[SCAN] baddeleyite-type TiO2 (P21/c), (010) surface, 4.9 Å film: ionization potential = 7.00 eV [measured: TiO2 (phase not stated): ionisation energy 7.3 eV]
[BEEF-vdW] Sc2Ir3Rh3B4 (P2/m), Ru substituting for Ir (site 1 of 2), 1/6 substitution (remark: doubtful): total spin magnetic moment of the cell = 0.004 μB
[HSE] (100)-oriented KGdPdO3 surface (C2/m), t_film = 12.5 Å: maximum site-projected spin moment = 6.925 μB
[GGA-PBEsol] RhCo5Ni2 (Pmmn), neutral Ni vacancy, 32-atom cell: mean density of states in a window of roughly ±0.4 eV centred on EF = 1.013 states/eV per atom, spin polarization near the Fermi level = -42.27 %, total spin magnetic moment of the cell = 41.91 μB, maximum site-projected spin moment = 1.811 μB